Simulation summary

According to ωB97X-D3(BJ), gaseous OsH3⁺ (triplet, cation of: osmium trihydride) has a shortest Os-H distance (center to ligand) of 1.572 Å, a longest Os-H distance (center to ligand) of 1.581 Å, a smallest H-Os-H angle of 46 degrees and a largest H-Os-H angle of 87 degrees.
According to ωB97X-D3(BJ), gaseous OsH4⁻ (doublet, anion of: osmium tetrahydride) has a shortest Os-H distance (center to ligand) of 1.614 Å, a longest Os-H distance (center to ligand) of 1.696 Å, a smallest H-Os-H angle of 83 degrees and a largest H-Os-H angle of 132 degrees.